crystal & space group & case & theory & remark & result \\
\hline
Cu₁₁Ga₃ & Pm & neutral vacancy on the gallium sublattice (VGa) (site 2 of 2), supercell of 28 atoms & GGA-PBEsol & - & density of states within about 0.4 eV of the Fermi level 0.304 states/eV per atom \\
NaBaGaF6 & P312 & neutral Ga interstitial, 27-atom cell, from the pure elements & optB88-vdW & doubtful: it includes the strain energy of another functional's geometry & formation energy 1.86 eV \\
Pt₅Pd & P2/m & - & r²SCAN & - & volume 15.4 Å³ per atom \\
TiTaNb₂N₄(110) surface & P4mm & thickness t = 6.5 Å & r2SCAN+D3(BJ)-ATM & - & density of states within about 0.2 eV of the Fermi level 0.351 states/eV per atom \\
Te₂Se & P6₃mc & two-dimensional (2D) nanosheet, 2L & HISS+SOC & doubtful & electron affinity 5.67 eV \\
AgMnSe₂(112̄0) surface & R3m & thickness t = 5.5 Å & r²SCAN & not the ground state & net magnetic moment 1.00 μB per atom \\
Ta₈Cr(110) surface & I4/mmm & thickness t = 13.8 Å & vdW-DF3-opt2 & - & work function 4.95 eV \\
KNaCuAs & P2₁/m & zinc atom occupying a copper lattice site (ZnCu), 1 in every 8 substituted & AM05 & doubtful: it includes the strain energy of another functional's geometry & substitution energy 0.42 eV \\